DFT results

| crystal | space group | functional | E_f [eV per atom] |
|---|---|---|---|
| orthorhombic Sr3Cd2As2Se2 | Pnnm, #58 | r2SCAN+rVV10 | -1.36 |